DFT results

r²SCAN run on Σ3 (110) twist grain boundary in fcc Al finished: radius of the largest interstitial hole, to the nearest nucleus = 2.15 Å
harmonic transition-state theory on optB88-vdW//rev-vdW-DF2 run on the reaction CH3CH(C)NCHCNCCH2* → CH3CH(C)NCHCNCCH* + H* on Ni(111) (remark: the same calculation in rev-vdW-DF2 missed its lab check on barriers; close to its periodic image, so may depend on the cell's size) finished: log10 of the forward rate constant in s⁻¹ (200 °C) = 7.3, log10 of the forward rate constant in s⁻¹ (300 °C) = 8.4, log10 of the forward rate constant in s⁻¹ (400 °C) = 9.2, log10 of the backward rate constant in s⁻¹ (300 °C, per site at unit coverages) = 6.5
HSE06 run on polar orthorhombic (Pca21) HfO₂ with In on 12.5% of the cation sites and Nb on 12.5% of the cation sites, stress-free, one quasi-random Hf24In4Nb4O64 cell (remark: not checked against measurements) finished: calculated band gap (counting any defect levels) = 4.70 eV
HSE06 ΔSCF on r2SCAN geometries run on amorphous In-Ga-Zn oxide (In:Ga:Zn = 2:1:2), Zn atom (neighbours O at 1.88, 1.92, 2.07 and 2.17 Å; nearest metal In at 2.89 Å), defect-free, quenched sample 1 (remark: not checked against measurements; a learned potential made the glass) finished: core-level Zn 2p binding-energy shift (relative to its element's mean in the defect-free film) = -0.05 eV